optB88-vdW on rev-vdW-DF2 geometries gives an ordered monolayer of the thiol C11H24S (R-SH → RS* + ½ H2, R = undecyl) on bare Mo(110) surface (remark: this kind of calculation missed its lab check) a grafting density giving the lowest per-molecule energy (of 3.58, 4.09 and 4.77) of 3.58 molecules/nm². r²SCAN+rVV10 on rev-vdW-DF2 geometries gives an ordered monolayer of the phosphonic acid C12H27O3P (R-PO(OH)2 → RPO3* + H2, R = dodecyl) on bare Cu(111) surface (remark: this kind of calculation missed its lab check; at one density or more, includes a rearrangement of the surface; at one density or more, without spin, though the layer may be magnetic) a grafting density giving the lowest per-molecule energy (of 3.64, 4.55 and 5.21) of 4.55 molecules/nm². BEEF-vdW on rev-vdW-DF2 geometries gives an ordered monolayer of the silanetriol C8H20O3Si (O-H* + R-Si(OH)3 → O-Si(OH)2R* + H2O, R = octyl) on hydroxylated α-Al2O3(0001) (15.3 bridging OH/nm²) (remark: this kind of calculation missed its lab check; the silanes aren't cross-linked) a surface density that minimises the energy per molecule, of the two values 3.41 and 5.11 of 3.41 molecules/nm². r²SCAN+rVV10 on rev-vdW-DF2 geometries gives an ordered monolayer of the alcohol C12H26O (R-OH → RO* + H*, R = dodecyl, H* on a surface anion) on adsorbate-free monoclinic HfO2(-111) surface (remark: this kind of calculation missed its lab check; at one density or more, protons moved, so the layer isn't quite the equation's product) a surface density that minimises the energy per molecule, of the two values 2.29 and 4.58 of 2.29 molecules/nm².